compound	space group	system	theory	remark	result
(110) LiFe₂F₆ surface	P4₂nm	outermost layer 3 F, subsurface Li₂Fe₄F₆	r2SCAN+U	-	γ_surf 0.79 J/m2
Ag₂CdSiSe₃S	Cm	S-site F, in the growth that favours it most	r2SCAN+rVV10 with HSE06 band edges	further charges may be stable	defect formation energy at the valence band maximum (q = +1) 0.54 eV; defect formation energy at the valence band maximum (q = 0) 1.52 eV; defect formation energy at the valence band maximum (q = -1) 2.38 eV
BaZrWO₆	P3̄1c	vacancy-mediated Ba self-diffusion, ion charge: 2, path: the easiest	r2SCAN on a learned potential's paths	-	migration energy 1.92 eV
(101̄0) Sc₂In surface	P6₃/mmc	outermost layer half a plane of Sc, subsurface ScIn	r²SCAN	-	electron work function 3.45 eV
N-wollastonite (YSiO₂N)	C2/c	O monovacancy, site 8f at 0.14 0.15 0.2	HSE06	By its imaginary polar vibration the perfect crystal would distort at 0 K, and these numbers are for the undistorted form	(+/2+) charge transition level above the VBM 2.62 eV; (+/2+) charge transition level below the CBM 3.15 eV; (0/+) charge transition level above the VBM 2.76 eV; (0/+) charge transition level below the CBM 3.01 eV
(100) Sr₄SnSe₅ surface	I4	outermost layer half a plane of SnSe, subsurface SrSe	r2SCAN+rVV10	-	γ_surf 0.58 J/m2
ordered zinc-blende Si₀.₅Ge₀.₅	-	Laᵢ diffusion, charge state +3	RPA+ on HSE06's orbitals	In r2SCAN, at the highest saddle, a mostly empty level lies below the host's valence edge, so the defect may not quite hold this charge there; At the highest saddle the closed shell isn't the lowest electronic state; The program warned of gap_may_close	3D migration barrier 1.27 eV
RbIn5S8	C2/m	Rb vacancy	r2SCAN with HSE06 band edges	further charges may be stable	no. of unpaired electrons for defect charge 0 1; no. of unpaired electrons for defect charge -1 0.00